1. Pd-Ga compound Pd2Ga3 (P-3m1), lattice parameters set to Pd2Al3 values: HSE12s lowest optical phonon at the zone centre (negative if imaginary) 100.3 cm⁻¹
2. Al2Te3 (Cc), at 0.5 GPa: PBEsol lowest optical phonon at the zone centre (negative if imaginary) 41.01 cm⁻¹, mean electronic relative permittivity 8.955, long-wavelength refractive index (mean over directions) 2.993
3. Ni-Au-Sn compound NiAuSn2 (P-3m1): HSE06 lowest optical phonon at the zone centre (negative if imaginary) 87.30 cm⁻¹
4. GaTaO4 (Cmmm): PBEsol lowest optical phonon at the zone centre (negative if imaginary) 91.96 cm⁻¹, mean electronic relative permittivity 5.155, long-wavelength refractive index (mean over directions) 2.270
5. zinc-blende BeSe (F-43m), biaxial ε∥ = +2.4%, (111) plane: CAM-B3LYP lowest optical phonon at the zone centre (negative if imaginary) 468.2 cm⁻¹
6. Ga2BP3 (Imm2): MACE-MPA-0+D3(BJ) (machine-learned potential) lowest optical phonon at the zone centre (negative if imaginary) 97.36 cm⁻¹
7. Hf2Au3Ag (P4mm): PBEsol lowest optical phonon at the zone centre (negative if imaginary) 54.64 cm⁻¹
8. Ta3Pd2 (I4/mmm): SevenNet-0 (machine-learned potential) lowest optical phonon at the zone centre (negative if imaginary) 75.77 cm⁻¹
9. LiYTe2 (lithium yttrium telluride) (P-3m1): MACE-MPA-0 (machine-learned potential) lowest optical phonon at the zone centre (negative if imaginary) 84.87 cm⁻¹
10. V2Sn3S7Se3 (P3m1): r2SCAN+D3(BJ) lowest optical phonon at the zone centre (negative if imaginary) -230.8 cm⁻¹
11. Nb-Ni compound NbNi4 (I4/m): HSE06 lowest optical phonon at the zone centre (negative if imaginary) 175.9 cm⁻¹
12. CaLaNi2Si4 (Amm2), at 4 GPa: PBEsol lowest optical phonon at the zone centre (negative if imaginary) 126.0 cm⁻¹
13. Sc3TaN4 (Cmmm): PBEsol lowest optical phonon at the zone centre (negative if imaginary) 166.9 cm⁻¹, electron-phonon coupling constant λ 0.498, electrons' mean free path at 300 K 8.550 nm
14. rhombohedral Bi (R-3m), +3% uniaxial strain along [1-100], other dimensions held: HSE06 lowest optical phonon at the zone centre (negative if imaginary) 86.67 cm⁻¹
15. beta-NiMn, under uniaxial strain of +4.5% in the [111] direction: PBEsol lowest optical phonon at the zone centre (negative if imaginary) 219.6 cm⁻¹
16. skippenite (Bi2Se2Te) (R-3m): rVV10 lowest optical phonon at the zone centre (negative if imaginary) 40.96 cm⁻¹
17. Na2MoO2Se2 (C2/c): SevenNet-l3i5 (machine-learned potential) (remark: doubtful: it relaxed to a cell whose proportions differ from the given one's by over 8%) lowest optical phonon at the zone centre (negative if imaginary) 39.59 cm⁻¹
18. AlSbF6 (C2/m): SevenNet-0 (machine-learned potential) lowest optical phonon at the zone centre (negative if imaginary) -46.56 cm⁻¹
19. ordered Mg0.5Hg1.5La (P4/mmm): PET-OMAD-S (machine-learned potential) lowest optical phonon at the zone centre (negative if imaginary) 40.10 cm⁻¹
20. LuZnPO (R-3m), -2.4% uniaxial strain along [1-100]: r²SCAN lowest optical phonon at the zone centre (negative if imaginary) 81.80 cm⁻¹
21. TiS2 (titanium sulfide) (Pca21), lattice parameters set to HfS2 values: PBEsol lowest optical phonon at the zone centre (negative if imaginary) 51.74 cm⁻¹
22. KGdTe2 (R-3m), +1.6% uniaxial strain along [0001], other dimensions held: PBEsol lowest optical phonon at the zone centre (negative if imaginary) 83.56 cm⁻¹
23. CsAgTe (cesium silver telluride) (P-6m2): LDA lowest optical phonon at the zone centre (negative if imaginary) 60.44 cm⁻¹
24. Ca2Au2AsP (P3m1), +5.4% shear strain between [0001] and [11-20]: PET-MAD-S 1.6 (machine-learned potential) lowest optical phonon at the zone centre (negative if imaginary) 38.56 cm⁻¹
25. MgSe2 (magnesium selenide) (Pnnm): HISS+SOC lowest optical phonon at the zone centre (negative if imaginary) 58.58 cm⁻¹
26. YSnN2 (R-3m): optB88-vdW lowest optical phonon at the zone centre (negative if imaginary) 53.63 cm⁻¹
27. Cu2ZnSnSe3Te (Cm), biaxial ε∥ = +1.2%, (001) plane: r²SCAN lowest optical phonon at the zone centre (negative if imaginary) 57.00 cm⁻¹
28. CsSnH (cesium tin hydride) (Ama2), +1.5% [010]/[100] shear strain: PBEsol lowest optical phonon at the zone centre (negative if imaginary) 39.73 cm⁻¹
29. high-pressure delta-V2O5, biaxial ε∥ = +1.5%, (010) plane: r²SCAN lowest optical phonon at the zone centre (negative if imaginary) 86.47 cm⁻¹, mean electronic relative permittivity 7.786, long-wavelength refractive index (mean over directions) 2.790 [experiment: unstrained V2O5 (Pmmn): electronic permittivity = 4, refractive index = 2.42]
30. Zr2GeC (R3m), on the lattice of Ti2GeC: HSE06 lowest optical phonon at the zone centre (negative if imaginary) 162.4 cm⁻¹
31. YSi2 (P6/mmm): SevenNet-0 (machine-learned potential) lowest optical phonon at the zone centre (negative if imaginary) -51.74 cm⁻¹
32. LiNi2P2 (lithium nickel phosphide) (I4/mmm), biaxial ε∥ = +3%, (001) plane: HSE06 lowest optical phonon at the zone centre (negative if imaginary) 133.0 cm⁻¹